First-principles data

Mg3HfTi2Ni6 (Cmmm, #65) by HSE06 (remark: doubtful: it includes the strain energy of another functional's geometry) → E_f -0.31 eV atom⁻¹
SmSeF (P4/nmm, #129) by r2SCAN (remark: doubtful: it includes the strain energy of another functional's geometry) → E_f -3.02 eV atom⁻¹
CsAgAu2Se2 (C2/m, #12) by HSE06 → E_f -0.58 eV atom⁻¹
V2Ir3Zn (P4/mmm, #123) by vdW-DF3-opt1 (remark: doubtful: it includes the strain energy of another functional's geometry) → E_f -0.44 eV atom⁻¹
BaTaO3 (Pm-3m, #221) by PBEsol → E_f -2.99 eV atom⁻¹
MoNi4Cu (I422, #97) by PET-OMat-S (machine-learned potential) → E_f 0.38 eV atom⁻¹
B7NP6 (I-4m2, #119) by r2SCAN+D3(BJ) (remark: doubtful: it includes the strain energy of another functional's geometry) → E_f -0.43 eV atom⁻¹
FeGe2 (C2/m) by PBEsol → E_f -0.16 eV atom⁻¹
Eu2HgSeTe2 (I4/mmm, #139) by r2SCAN → E_f -1.35 eV atom⁻¹
HfSeS4 (P2/m, #10) by LDA (remark: doubtful: it includes the strain energy of another functional's geometry) → E_f -0.88 eV atom⁻¹
LuCuO2 (P63/mmc) by WC → E_f -2.36 eV atom⁻¹
MnCo2Ni (P4/mmm, #123) by PET-OMat-S (machine-learned potential) (remark: not the ground state) → E_f 0.04 eV atom⁻¹
Pb5BeS3Se3 (P3m1, #156) by MS1 (remark: doubtful: it includes the strain energy of another functional's geometry) → E_f -0.37 eV atom⁻¹
HfZrN2 (C2/m) by PET-OMat-S (machine-learned potential) → E_f -1.82 eV atom⁻¹
MnFe2Co (I4/mmm, #139) by r2SCAN (remark: doubtful: it includes the strain energy of another functional's geometry) → E_f 0.26 eV atom⁻¹
CdAg4As2 (R-3m, #166) by PET-OMAD-S (machine-learned potential) → E_f 0.10 eV atom⁻¹
Cd2Sn2SiO8 (C2/m, #12) by MACE-MPA-0 (machine-learned potential) → E_f -1.70 eV atom⁻¹
BaSrGa2F10 (Imm2, #44) by SevenNet-l3i5 (machine-learned potential) → E_f -3.11 eV atom⁻¹
Cu2CdIn2Se5 (Cm, #8) by r2SCAN → E_f -0.59 eV atom⁻¹
VRuCoPt (Pmmm, #47) by RPA@r2SCAN → E_f -0.29 eV atom⁻¹
Mn4HgGaC2 (P-6m2, #187), ferromagnetic configuration by AM05 (remark: doubtful: it includes the strain energy of another functional's geometry) → E_f -0.10 eV atom⁻¹
In2F3 (C2/m, #12) by vdW-DF (remark: doubtful: it includes the strain energy of another functional's geometry) → E_f -2.18 eV atom⁻¹
BaSrHgP2 (Cmc21, #36) by PBEsol → E_f -0.90 eV atom⁻¹
CuCo5Ge3 (P63/mcm) by r2SCAN (remark: doubtful: it includes the strain energy of another functional's geometry) → E_f -0.01 eV atom⁻¹
NiPdCu4Zn6 (I4/mmm, #139) by r2SCAN+rVV10 → E_f -0.19 eV atom⁻¹
MnSi2 (Fm-3m, #225) by SCAN → E_f -0.02 eV atom⁻¹
Cd4SSeTe2 (Cmmm, #65) by r2SCAN-L (remark: doubtful: it includes the strain energy of another functional's geometry) → E_f -0.46 eV atom⁻¹
Ba2NiAs2 (I4/mmm, #139) by r2SCAN (remark: doubtful) → E_f -0.84 eV atom⁻¹
LaFeSi (P4/nmm) by PBEsol → E_f -0.64 eV atom⁻¹
Ti5WMn4 (P4/mmm) by MACE-MPA-0 (machine-learned potential) → E_f -0.20 eV atom⁻¹
InScO3 (R3m, #160) by PBEsol → E_f -2.58 eV atom⁻¹
Ru2Nb2C3 (C2/m) by MACE-MPA-0 (machine-learned potential) → E_f -0.14 eV atom⁻¹